First-principles data

hexagonal Au1 Co1 S2 (P6₃/mmc, #194), at 300 K; r2SCAN; phonon frequency at which cumulative κ_lat reaches 50% of the total 93 cm⁻¹; phonon frequency at which cumulative κ_lat reaches 90% of the total 228 cm⁻¹
wolframite-type ScTaO₄, at 300 K; r2SCAN; phonon frequency at which cumulative κ_lat reaches 50% of the total 71 cm⁻¹; phonon frequency at which cumulative κ_lat reaches 90% of the total 256 cm⁻¹
orthorhombic Au2 O3 (Fdd2, #43), at 300 K; r2SCAN; phonon frequency at which cumulative κ_lat reaches 50% of the total 60 cm⁻¹; phonon frequency at which cumulative κ_lat reaches 90% of the total 130 cm⁻¹
monoclinic Ge3 S4 Sn1 (Pm, #6), at 300 K; r2SCAN+rVV10; phonon frequency at which cumulative κ_lat reaches 50% of the total 51 cm⁻¹; phonon frequency at which cumulative κ_lat reaches 90% of the total 117 cm⁻¹